Simulation summary

1. elemental silicon-I, interstitial Cr adjacent to a substitutional Ge dopant, charge +1, spin 5/2, about C2v symmetry, nucleus: Si with 4 Si at 2.35 to 2.42 Å and 1 Cr at 2.74 Å, 2.74 Å from the atom with the most spin: HSE06 hybrid DFT (remark: the isotropic part lacks core polarization) ²⁹Si a_iso 1.67 MHz, ²⁹Si anisotropic HFCC A_aniso (A∥ = A_iso + 2A_aniso) -1.45 MHz
2. a-InGaZnO4 at a low density of 5.53 g/cm³, O atom (bonded to 1 In, 1 Ga and 2 Zn; to 1 Ga and 2 Zn without the defect; 3.53 Å from the defect) at an O vacancy (charge 0; the missing O was bonded to 1 In, 2 Ga and 1 Zn; nearest metals Ga at 1.7 Å, Zn at 1.8 Å, In at 2.4 Å, Ga at 2.5 Å and Ga at 3.4 Å): r2SCAN meta-GGA (remark: not checked against measurements; a learned potential made the glass; with the core hole its sign may differ) initial-state oxygen 1s core-electron binding energy minus its mean value in the film without defects -0.17 eV, O 1s binding energy shift in the initial-state approximation, relative to the same atom without the defect 0.02 eV
3. bare Ru(0001) slab, tris(dimethylamino)silane adsorbed on a full inhibitor layer of aniline (bound by aniline → C6H6N* + ½ H2; 1.9 per nm²), A = 1.57 nm² per cell: optB88-vdW//r²SCAN+rVV10 (remark: not checked against measurements) adsorption energy for molecular (undissociated) adsorption, negative if favourable -1.05 eV
4. dicobalt hexacarbonyl tert-butylacetylene adsorbed on fluorinated monoclinic HfO2(-111), with 18.3 F per nm², molecularly adsorbed at 0.76 per nm²: ωB97M-V//r²SCAN+rVV10 (remark: not checked against measurements; the surface is metastable, as it has a lower form; a bond of the surface opens) adsorption energy (negative if bound) -1.01 eV
5. a-SiO2 (4.1 OH/nm²), reaction Ru(tmm)(CO)3 → Ru(tmm)(CO)2* + CO (Ru(tmm)(CO)3 = tricarbonyl(trimethylenemethane)ruthenium) at a full inhibitor layer of pivalic acid (bound by tBuCOOH + OH* → C5H9O2* + H2O; 2.8 per nm²), less one molecule per cell,, A = 1.45 nm² per cell: optB88-vdW//r²SCAN+rVV10 (remark: not checked against measurements; one patch of a glass that a learned potential made; the slab has a lower form) energy of the transition state with respect to the separated reactants 0.91 eV, activation energy Ea referenced to the adsorbed state 1.87 eV, TS energy on the inhibited surface relative to that on the uninhibited surface, each at its best site 0.20 eV, reaction energy from the separated reactants to the adsorbed products 0.50 eV, reaction energy between isolated reactants and isolated products 0.91 eV
6. clean Si(001)-2×1, reaction Ge (adatom) + Si (top layer) → Ge (top layer) + Si (adatom) (an adatom's exchange into the top layer), 2.36 nm² cell: transition-state theory on r²SCAN+rVV10 (remark: not checked against measurements; a bare dimer is flat rather than buckled in some state; a structure isn't fully relaxed; its electronic state is in doubt; the path was followed in a higher electronic state) lg(k/s⁻¹) at 400 °C 6.1, lg(k/s⁻¹) at 600 °C 7.6, lg(k/s⁻¹) at 800 °C 8.6, lg(k/s⁻¹) at 1000 °C 9.2
7. C at the asymmetric 33.6° grain boundary (-2 -13 5)/(-3 -3 2) (Σ33) in bcc Mo, lowest-energy solute arrangement identified, 1.43 per nm²: r2SCAN meta-GGA shortest C–Mo interatomic distance 2.19 angstrom, mean Bader charge on solute C -1.50 e, ⟨V_Voronoi⟩ of solute C 10.6 Å^3
8. P42/nmc-phase ZrO2 with 6.25% Gd and 3.12% Ge cation substitution, compensated by vacancies on 1.56% of the O sites, cell and ions relaxed to zero stress, single Zr29Gd2GeO63 SQS cell: HSE06 hybrid DFT (remark: the same calculation in r2SCAN+rVV10 missed its lab check) mean static dielectric constant at fixed strain 36.0, minimum principal value of the static relative permittivity tensor at fixed strain 21.5, middle principal static relative permittivity at fixed strain 42.1, largest principal static εr at constant strain 44.4